MACE-MPA-0 (machine-learned potential) predicts that the (110) surface of bcc Fe [Im-3m] (10.0 Å film) has a surface energy σ of 2.34 J m-2. In experiments on Fe (Im-3m), the mean surface energy is 2 J/m².

LDA+U gives VTaO$_5$(010) surface [P2$_1$/m] (thickness t = 9.3 Å) (remark: doubtful: it includes the strain energy of another functional's geometry) a surface energy σ of 0.94 J m-2.

r2SCAN+rVV10 gives ε-SnAg$_3$(100) surface (thickness t = 7.2 Å) (remark: doubtful: it includes the strain energy of another functional's geometry) a surface energy σ of 0.94 J m-2.

PBEsol gives Fe$_2$Si(10-10) surface [P-3m1] (thickness t = 6.7 Å) a density of states within about 0.2 eV of the Fermi energy of 0.839 states/eV per atom, a spin polarisation of the electronic states near the Fermi level of -21.57 % and a maximum local spin moment of 2.195 Bohr magnetons.

PBEsol predicts that manganese on the iron site (MnFe) in AlFeO$_3$ [R32] (site fraction 1/8) has a calculated largest E$_g$ near the Fermi energy of 0.548 eV and a calculated occupied-unoccupied gap of 0.000 eV.

PBEsol gives a 2D sheet of WNbS$_4$ [Pmma] (1-layer slab) a WF of 5.94 eV.

PBE+D3(BJ) predicts that In3GaTe2Se2 [P3m1] has a unit-cell parameter a of 4.115 Å and a unit-cell edge length c of 16.89 Å.

PBEsol gives rhombohedral NbNaO$_3$(11-20) surface [R3c] (thickness t = 8.2 Å) a surface energy σ of 1.03 J m-2.

r2SCAN gives SnP$_3$(10-11) surface [R-3m] (thickness t = 5.4 Å) a WF of 4.10 eV.

HSE06@PBE predicts that β-GaS has a calculated band gap E$_g$ of 2.23 eV. Experiment gives it a band gap of 2.53 eV.

WC predicts that zirconium on the iron site (ZrFe) in TaPb$_2$FeO$_6$ [Fm-3m] (site fraction 1/4) has a calculated largest E$_g$ near the Fermi energy of 0.349 eV and a calculated occupied-unoccupied gap of 0.000 eV.

HSE06 gives the (110) surface of MgCO3 [Pnma] (9.4 Å film) a calculated band gap E$_g$ of 5.85 eV.